Computed values

La2ScAlO6 (R-3) | PBE0 | computed bandgap: 6.9 eV
tetragonal CoRuSi2 (P4/mmm), 9 GPa | DFT-LDA | DOS within ~0.2 eV of EF: 0.440 states/eV per atom
monoclinic AlGa3N2AsP (Cm), +1.5% isotropic strain within the (010) plane | PET-OMat-S (machine-learned potential) | volume per atom: 17 Å^3/atom
InGa3P3Sb (Pmm2) | r²SCAN (remark: doubtful: it includes the strain energy of another functional's geometry) | formation energy: -0.4 eV per atom
monoclinic BiHgO2 (P21/m) | PBE+D3(BJ) (remark: doubtful) | average nearest-neighbor distance ⟨dNN⟩: 2.188 Å | unit-cell edge length a: 6.134 Å | cell length c: 7.107 Å
orthorhombic Ni3CoSi8 (Pmmm), 10 GPa | GGA-PBEsol | computed bandgap: 0.0 eV
rhombohedral Al5Ni (R-3c) | MACE-MPA-0 (machine-learned potential) | Hill shear modulus: 20.43 GPa | isotropic Young's modulus in the Voigt–Reuss–Hill (VRH) scheme: 57.23 GPa | elastic stiffness coefficient c11: 135.7 GPa | elastic stiffness coefficient c12: 83.75 GPa | elastic stiffness coefficient c13: 80.68 GPa | elastic stiffness coefficient c33: 110.7 GPa
monoclinic Ru3WO8 (P2/m), +3% isotropic strain within the (001) plane | optB86b-vdW | computed bandgap: 0.0 eV
rhombohedral ScBiO3 (R3c) | LAK (remark: doubtful: it includes the strain energy of another functional's geometry) | formation energy: -2.6 eV per atom
orthorhombic VO2 (Imma), spin-polarized, FM | DFT-LDA | magnetic moment per atom: 0.3 Bohr magnetons per atom
orthorhombic Mn3Zr2Si4 (Cmce) | GGA-PBE | magnetic moment per atom: 0.3 Bohr magnetons per atom
YPbPS (P4/mmm), -3% biaxial strain in the (001) plane | GGA-PBE | E(ε) − E(0): 29.71 meV atom⁻¹ | ⟨σ∥⟩ (tension positive): -6.867 GPa
tetragonal TiZrPb2O6 (P4mm) | GGA-PBEsol | formation energy: -2.5 eV per atom
tetragonal CuPbPF (P4/mmm), using the SnCuPF cell parameters | r²SCAN | DOS within ~0.2 eV of EF: 0.150 states/eV per atom | avg. Fermi velocity vF: 12.18 10⁵ m/s
monoclinic RuPt3SiGe3 (Pm) | PET-OMat-S (machine-learned potential) | volume per atom: 16 Å^3/atom
In6P3As2Sb (P-4m2), at 8 GPa | GGA-PBEsol | computed bandgap: 0.3 eV